First-principles data

crystal	space group	functional	Pd-4d N(E_F) per eV per Pd atom	Ag-4d N(E_F) per eV per Ag atom	Au-5d N(E_F) per eV per Au atom
PdAgAu₄	C2/m	DFT (r2SCAN)	0.29	0.042	0.077